Calculated properties

AlB2-type HfB2 (space group P6/mmm) by DFT (LDA) (remark: without LO-TO splitting) => highest zone-center phonon 833 cm-1
NpN (space group P63/mmc, No. 194) by PET-OMat-S (machine-learned potential) (remark: without LO-TO splitting) => highest zone-center phonon 320 cm-1